Task: estimate the r2SCAN+rVV10 result for the etch step (*Ge)2(*GeH)GeH + HF(g) → (*Ge)(*GeH)GeHF + *GeH (HF breaking the Ge-Ge back bond) on H-terminated Ge(100)-(2×1) (one H per dimer atom) (cell area 1.28 nm²).
Answer: final-state length of the newly formed Ge–F bond 1.77 Å and final-state length of the newly formed Ge–H bond 1.53 Å

Task: estimate the r2SCAN+rVV10 result for the etch step (*Ge)2(*SiH)GeF + HF(g) → (*Ge)(*SiH)GeF2 + *GeH (HF breaking the Ge-Ge back bond) on Si0.5Ge0.5(100)-(2×1), with one H on each dimer atom (1.22 nm² cell) (remark: one random arrangement of the alloy).
Answer: product-state length of the new Ge-F bond 1.74 Å and product-state length of the new Ge-H bond 1.54 Å